Calculated properties

Task: estimate the DD-PBE0 on HSE06 geometries result for vanadium incorporated on the zirconium sublattice in m-zirconia (charge -2, spin 3/2, about C1 symmetry, nucleus: Zr with 7 O at 2.03 to 2.28 Å, 3.14 Å from the atom with the most spin) (remark: hardly checked against measurements for such a metal; the isotropic part lacks core polarization).
Answer: ⁹¹Zr dipolar hyperfine term T (A∥ = a_iso + 2T) -0.17 MHz

Q: What does r2SCAN ΔSCF on HSE06+D3(BJ) geometries give for a Hf atom (bonded to 6 O at 1.95 to 2.68 Å; 2.5 Å from the defect's centre; 2.5 Å into the amorphous HfO2 from the interface) at an O vacancy (charge +2; 1.1 Å into the amorphous HfO2 from the interface) in a stack of single-layer WS2 with an amorphous HfO2 overlayer (remark: atoms' shifts narrowly missed their lab check; one small model of the interface; atoms move off their sites; the defect has rebonded away from its first site; the frozen core made Hf's shifts 21% too large in test molecules)?
A: The Hf 4f core-level shift with respect to the mean binding energy in the interior of a-HfO2 without the defect is 0.04 eV.

Q: What does TASK give for near-interfacial oxygen vacancy in the Si4O5N2/Si(001) system (d = 4.8 Å from interface 2 into a-Si4O5N2, local coordination 2 × Si) (remark: one site in one model; one charge is only metastable; the carrier is trapped on other atoms nearby; its rebonding leaves an atom further out short of a bond; the same calculation in HSE06 missed its lab check)?
A: The trap energy ET − EV for the +1/0 transition, referenced to the Si valence band is -1.01 eV.

Task: estimate the optB88-vdW//rev-vdW-DF2 result for the reaction AlCl3* → AlCl2* + Cl* on Al/Rh-terminated RhAl(110) precovered with 15.8 Al per nm² (1.01 nm² cell) (remark: the same calculation in rev-vdW-DF2 missed its lab check on clean surfaces' barriers; the surface itself rearranges).
Answer: forward barrier Ea,fwd, referenced to the adsorbed reactant 0.17 eV and apparent activation energy relative to the gas-phase reactant -1.94 eV

Task: estimate the r2SCAN+rVV10//rev-vdW-DF2 result for dissociation of adsorbed Ir(CH2CHCH) into adsorbed Ir and adsorbed CH2CHCH on Si-terminated IrSi(011) (axes b < a < c) precovered with 15.3 Si atoms/nm² (in-plane cell area 1.57 nm²) (remark: the same calculation in rev-vdW-DF2 missed its lab check on clean surfaces' barriers; the surface itself rearranges; the layer is metastable; the barrier may be too low, as DFT didn't follow the whole path).
Answer: transition-state energy relative to that on the clean surface, both referenced to the gas phase -2.15 eV

Task: estimate the HSE06 on r2SCAN geometries result for an O atom (bonded to 4 Zn; 3.11 Å from the defect) at interstitial H (charge -1; as H on metal; nearest metals Zn at 1.6 Å, In at 2.2 Å, Zn at 2.4 Å, Zn at 3.1 Å and In at 3.3 Å) in a-InZnO (In:Zn = 1:2) (remark: such values missed their lab check; a learned potential made the glass; usually not the lowest form at this charge).
Answer: ¹⁷O quadrupole coupling C_Q (eQV_zz/h) 2.78 MHz

Q: What does RPBE + transition-state theory with a kT/h prefactor give for a silicon dangling bond back-bonded to three oxygen atoms near the interface of SiO2 with Si0.75Ge0.25(110) coherently strained to Si (4.3 Å into the amorphous SiO2 from interface 2, total charge 0, reaction: Si-H + HCl → Si-Cl + H2) (remark: one path at one site in one model; the reactants have a lower arrangement; not checked against measurements)?
A: The base-10 logarithm of the zero-point-corrected forward rate in s⁻¹ at 125 °C is 2.8 and the base-10 logarithm of the zero-point-corrected forward rate in s⁻¹ at 400 °C is 7.1.

Q: What does r2SCAN+rVV10 give for a Cl atom (in Cl2Mo; bonded to Mo) of reacted MoCl5 (split into Cl2Mo (on Ta) and 3 × Cl (on Ta)) on bare θ-TaN(0001), ending in Ta (surface coverage 1.12 nm⁻²) (remark: the surface is metastable, as it has a lower form; other products may be lower)?
A: The r(Cl-Mo) is 2.31 Å and the perpendicular height above the outermost heavy atom of the adsorbate-free substrate is 4.0 Å.

Q: What does collision-limit rate theory on PW6B95-D3(BJ)//ωB97X-D3(BJ) give for the ligand redistribution Sc(CH3)2Br(g) + Al(CH3)3(g) → Sc(CH3)3(g) + Al(CH3)2Br(g) (remark: not checked against measurements; no saddle was found, and the real rate may be far lower; the pair may be trapped as a complex)?
A: The upper-bound log₁₀[k∞(100 °C)/(cm³ molec⁻¹ s⁻¹)] is -18.6, the upper-bound log₁₀[k∞(200 °C)/(cm³ molec⁻¹ s⁻¹)] is -16.5, the upper-bound log₁₀[k∞(300 °C)/(cm³ molec⁻¹ s⁻¹)] is -15.1 and the upper-bound log₁₀[k∞(400 °C)/(cm³ molec⁻¹ s⁻¹)] is -14.0.

Task: estimate the r2SCAN result for an interstitial boron atom (B_{i}) in Ni2Al3 (No. 164) (B kicks out one Ni and occupies its site, B2H6 and H2 partial pressures of 1 bar each, neglecting compound formation) (remark: not checked against measurements; the lowest interstitial has a host atom off its site, which may take a high barrier to reach; in the undisturbed crystal it would dissolve less, bind to vacancies more strongly and perhaps move faster).
Answer: log10 of the boron solubility (atoms per host atom) at 100 °C -15.9 and log10 of the boron solubility (atoms per host atom) at 400 °C -6.0

Q: What does r2SCAN on r2SCAN+rVV10 geometries give for the reaction Si-O + H2 → Si-H + H-O of one molecule with one Si-O bond in amorphous SiOₓ with x = 1.75 (modelled as Si40O70) (at one 1.62 Å bond picked as typical, with the attacked Si bonded to 4 O, and the leaving O to 2 Si at an angle of 125° to the bond) (remark: the same calculation in r2SCAN+rVV10 missed its lab check on reaction energies; the glass is a bond-switching model)?
A: The overall reaction energy from the free gas molecule and guest-free glass to the product (negative if downhill) is 1.70 eV.

Task: estimate the HSE06 result for aluminum incorporated on the silicon sublattice (Al_{Si}) in zircon-type ZrSiO4 (charge 0, spin 1/2, about Cs symmetry, nucleus: Zr with 8 O at 2.07 to 2.30 Å, 2.22 Å from the atom with the most spin) (remark: a lower, rearranged state exists).
Answer: Voronoi atomic spin population ρ -0.010 electrons, local s-channel spin population (PAW-sphere projection) -0.002 electrons, site-projected net spin of p character (PAW sphere) -0.001 electrons and d contribution to the site's PAW-sphere spin magnetisation -0.008 electrons

Q: What does DD-RSH-CAM give for iridium incorporated on the aluminum sublattice (Ir_{Al}) in GaAlSb2 (No. 115) (chemically ordered alloy)?
A: The nearest-neighbour distance dNN of Ir (neighbour: Sb), charge +1 is 2.54 Å, the magnitude of the Ir displacement from its lattice site for defect charge +1 is 0.03 Å, the nearest-neighbour distance dNN of Ir (neighbour: Sb), charge 0 is 2.53 Å, the magnitude of the Ir displacement from its lattice site for defect charge 0 is 0.25 Å, the nearest-neighbour distance dNN of Ir (neighbour: Sb), charge -1 is 2.53 Å and the magnitude of the Ir displacement from its lattice site for defect charge -1 is 0.20 Å.

Q: What does RPBE//r2SCAN+rVV10 give for the ligand transfer F* + Hhfac → hfac* + HF, which hands hfac to a top Zr atom (originally bonded to 6 F) on a-ZrF4 (surface area of 1.39 nm² per cell) (remark: r2SCAN+rVV10 missed its lab check on barriers; one site of one small amorphous model; other bonds change too; the saddle may be that of another motion)?
A: The overall activation barrier including product desorption (maximum energy increase from any state to a subsequent one) is 1.28 eV.

Q: What does r2SCAN-D4//ωB97X-D3(BJ) give for the ligand redistribution VCl4(g) + Al(C2H5)3(g) → V(C2H5)Cl3(g) + Al(C2H5)2Cl(g) (remark: not checked against measurements; part of the path wasn't followed, so the barrier may be higher)?
A: The transition-state enthalpy at 298 K (relative to the separated reactants, doublet path) is -24.2 kJ/mol.

Q: What does LAK with a full core hole on r2SCAN geometries give for an O atom (neighbours Ga at 1.81 Å (which has 4 O), Ga at 1.88 Å (5 O), In at 2.14 Å (6 O)) in a-InGaO (In:Ga = 1:2) (quenched structure 6, no defects, broadening of 1 eV, energy axis shifted so the ZnO peak matches experiment) (remark: not checked against measurements; a learned potential made the glass)?
A: The O K-edge XANES peak height (absolute cross section, peak 1 of 2) is 1.23 Mb and the σ_peak (O K-edge, 2nd of 2 peaks) is 0.75 Mb.

Q: What does r2SCAN molecular dynamics give for the recoil ejection of Hf from the surface of hydroxylated monoclinic HfO2(-111) surface (terminal OH 2.3 nm⁻², bridging OH 2.3 nm⁻²) after OH-to-Cl substitution of 3.1 nm⁻² (one trajectory following a 20.13 eV push of Hf directly away from the surface along its normal, 5 Hf-O and 2 Hf-Cl bonds holding it, 1.83 Å beneath the uppermost atom, 1.31 nm² cell at 0 K)?
A: The off-normal angle of the HfCl2O trajectory as it gets clear of the surface is 44 °, the parallel kinetic energy E∥ of HfCl2O on clearing the surface is 0.87 eV, the kinetic energy of HfCl2O in its center-of-mass frame as it clears the surface is 2.46 eV, the kinetic energy of the substrate when the HfCl2O group clears the surface is 2.68 eV and the maximum substrate atom displacement at the moment of HfCl2O escape is 0.81 Å.

Task: estimate the PBEsol result for the band of the Ga-O stretch of OH bonded to Ga (the lower in wavenumber of 2 such; one mode per cell) at the reacting site after the step O-H* + AlMe3 → O-AlMe2* + CH4 on amorphous InGaZnO4 with 6.9 OH per nm² (1.2 nm² cell) (remark: not checked against measurements; one small patch, and a learned potential made the glass; the product may have lower forms; rough, from few k-points).
Answer: total in-plane IR intensity per cell (both components added) 140 km/mol

Task: estimate the harmonic transition-state theory on rev-vdW-DF2 result for the elementary step AlH(CH3)2* → AlH(CH3)* + CH3* over the Al termination of Al3Ta(110) in the presence of preadsorbed tantalum (17.9 atoms/nm²) (in-plane cell area 1.4 nm²) (remark: this method missed its lab check on clean surfaces' barriers; an adsorbed state may be short-lived; the barrier may be too high, as the path starts above the reactants' lowest state; further bonds break past the saddle).
Answer: log10 of the site-normalized backward rate constant in s⁻¹ at unit coverages, 300 °C 4.4

Task: estimate the G0W0@ωB97X-D3(BJ)//ωB97X-D3(BJ) result for gaseous W(CO)4 (name: tetracarbonyltungsten) (remark: not checked against measurements).
Answer: EB of occupied level 13 (numbered from the HOMO, degenerate levels grouped) 34.6 eV

Q: What does HSE06 give for nitrogen incorporated on the oxygen sublattice adjacent to lithium incorporated on the zinc sublattice (N_{O}–Li_{Zn}) in ZnO (zinc oxide) (charge -1, spin 1/2, about C3v symmetry, nucleus: Zn with 4 O at 1.97 to 2.00 Å, 2.99 Å from the atom with the most spin)?
A: The ⁶⁷Zn quadrupolar coupling constant CQ is 5.87 MHz, the η is 0.00, the Voronoi atomic spin population ρ is 0.003 electrons, the local s-channel spin population (PAW-sphere projection) is -0.001 electrons, the site-projected net spin of p character (PAW sphere) is -0.001 electrons and the d contribution to the site's PAW-sphere spin magnetisation is 0.002 electrons.

Task: estimate the r2SCAN result for the Ag-P pair (Ag on Cu's site and P on Cu's site) in Cu (Fm-3m) (108-site supercell, 3.61 Å apart, on lattice sites 3.57 Å apart, sharing 4 host neighbours) (remark: this method missed its lab check on indium's pairs in Cu and Ag).
Answer: pair binding energy (positive when binding is favorable) 0.007 eV

Q: What does r2SCAN+rVV10//rev-vdW-DF2 give for Rh(acac)(cod) adsorbed on Rh(211) precovered with 11.2 B per nm² (1.78 nm² cell, acac: acetylacetonate, cod: 1,5-cyclooctadiene) (remark: the same calculation in rev-vdW-DF2 missed its lab check on clean surfaces; the surface itself rearranges; the clean surface was searched harder than the layer; the slab's lower magnetic state isn't used; it binds differently on the clean surface)?
A: The adsorption energy penalty vs. the clean surface (positive = weaker binding) is 0.69 eV.

Task: estimate the ωB97M-V//ωB97X-D3(BJ) result for the gas-phase protolysis MoH2(EtCp)2 + HCOOH → MoH2(EtCp)(HCOO) + EtCpH (EtCpH: 1-ethylcyclopentadiene) (remark: this method missed its lab check on transition metals' reaction enthalpies).
Answer: molar reaction enthalpy ΔrH at T = 298 K 147.7 kJ mol⁻¹, ΔrG(100 °C, 1 bar) 134.9 kJ mol⁻¹, ΔrG(200 °C, 1 bar) 131.5 kJ mol⁻¹, ΔrG(300 °C, 1 bar) 128.1 kJ mol⁻¹ and ΔrG(400 °C, 1 bar) 124.7 kJ mol⁻¹